First-principles data

tetragonal NiMoTi₄ (space group P4/mmm) by SevenNet-0 (machine-learned potential) → mean atomic volume 15.4 Å3/atom